Br₂HgNO₃Rb (P6₃/mmc), (0001)-oriented surface by r2SCAN+rVV10 → semilocal ionization energy 6.26 eV, semilocal EA 2.90 eV
OSiTi₃ (Cmcm), (010)-oriented surface by r2SCAN+rVV10 → work function 3.83 eV
Al2SnTe (I-42d), (001) surface by DFT-r2SCAN → surface energy γ 0.68 J/m2
AlCW₂ (P6₃/mmc) by DFT-r2SCAN → calculated Eg 0.00 eV
BeP₄Si₂Zn (I4̄), tellurium dopant on a phosphorus site (Te_{P}) by a hydrogen-like model (on r2SCAN's band mass) (remark: a hydrogen-like estimate) → depth of the defect donor level from the conduction band edge (HSE06 hybrid functional) 0.05 eV, depth of the deepest CTL from the closest band edge (HSE06 hybrid functional) 0.05 eV
HfIr (P2₁/m) by DFT-r2SCAN → B0 202 GPa
Er2Au (Pnma), (102) surface by DFT-r2SCAN → surface energy γ 1.30 J/m2
Cd₃Rh₂Ti₃ (P6̄2m), (101̄0)-oriented surface by RPA, on RPBE's structures → E_ads^RPA(CO) -1.83 eV
Ba₃GeO₄ (Pmn2₁), (310)-oriented surface by DFT-r2SCAN (remark: perhaps lowered by a distortion) → surface energy γ 0.41 J/m2
Al₇La₂₄MoO₄₈ (Cm) by DFT-HSE06 (remark: the magnetic order is undecided) → net spin moment 0.04 μB/atom
Zr4Zn2S (C2/m), (31-1) surface by DFT-r2SCAN → work function 3.96 eV
S₂Sr (I4/mcm) by r2SCAN+rVV10 → formation enthalpy -1.66 eV per atom
N₂TiZn (P3m1), (112̄2)-oriented surface by DFT-r2SCAN → surface energy γ 1.67 J/m2
Ca₂O₆RuTi (P2₁/c), (001)-oriented surface, slab: large by DFT-r2SCAN → H₂O adsorption energy (r2SCAN) -1.08 eV, NH₃ adsorption energy (r2SCAN) -1.61 eV, E_ads(H₂O) − E_ads(NH₃) (r2SCAN) 0.529 eV
Ag₈Se (I4/mmm), (211)-oriented surface by DFT-r2SCAN → work function 4.49 eV
BaCuTe₃Y (Cmcm), neutral vacancy on the copper sublattice (V_{Cu}), Cu-rich regime by r2SCAN+rVV10 → formation enthalpy 0.39 eV